{"formula": "VMn6Si11O30", "sg": "P1", "xc": "r²SCAN+U", "V/N [Å^3/atom]": 9.8}
{"formula": "Sn2Au2Ba", "sg": "P4/nmm", "xc": "r2SCAN", "magnetic moment per atom [μB/atom]": 0.00}
{"formula": "CuAsO2", "sg": "Pbcm", "xc": "r²SCAN+rVV10", "V/N [Å^3/atom]": 13.9}
{"formula": "CuMg3AlTe5", "sg": "P1", "case": "(130) surface", "xc": "r²SCAN+rVV10", "surface energy [J/m²]": 0.53}
{"formula": "MoNaO3(120) surface", "sg": "Pnma", "xc": "r2SCAN", "surface energy [J/m²]": 1.12}
{"formula": "SrZr3Sb4", "sg": "Fmmm", "xc": "r2SCAN", "V/N [Å^3/atom]": 27.0}
{"formula": "Th5BaP6", "sg": "P-3m1", "xc": "r2SCAN", "density [g cm⁻³]": 7.69, "energy above the convex hull of competing phases [meV atom⁻¹]": 6, "atomisation energy per atom [eV per atom]": 6.02, "electronic density of states at the Fermi level N(EF) [per eV per atom]": 0.48}
{"formula": "EuMg3(BF4)8", "sg": "P-1", "xc": "r²SCAN+rVV10", "density [g cm⁻³]": 3.07, "atomisation energy per atom [eV per atom]": 5.30}
{"formula": "Pt2SbP7F24", "sg": "R3m", "xc": "HSE06+D3", "calculated band gap [eV]": 5.17}
{"formula": "Nb7RuHfCuO21", "sg": "P1", "xc": "r2SCAN", "modulus of rigidity [GPa]": 89, "Young's modulus (Y) [GPa]": 235}
{"formula": "Ta2RuAu", "sg": "P4/mmm", "xc": "r2SCAN", "incompressibility [GPa]": 226}
{"formula": "Al3Ac3Lu2O12", "sg": "Ia-3d", "xc": "r2SCAN", "magnetic moment per atom [μB/atom]": 0.00}
{"formula": "Sc2YCaSiAs", "sg": "P4/nmm", "xc": "r2SCAN", "density [g cm⁻³]": 3.82, "energy above the convex hull of competing phases [meV atom⁻¹]": 30, "atomisation energy per atom [eV per atom]": 4.57, "electronic density of states at the Fermi level N(EF) [per eV per atom]": 0.50}
{"formula": "CsTa14W2Si16N40", "sg": "Amm2", "xc": "r2SCAN", "remark": "the magnetic order is undecided", "largest atom-resolved magnetic moment [Bohr magnetons]": 0.10, "magnetic polarization J [T]": 0.03, "absolute spin polarisation at the Fermi level [%]": 44}
{"formula": "In8Bi7GdS24", "sg": "Cm", "xc": "r²SCAN+rVV10", "formation energy per atom [eV per atom]": -0.71}
{"formula": "WBaS4", "sg": "I41/a", "xc": "r2SCAN", "magnetic moment per atom [μB/atom]": 0.00}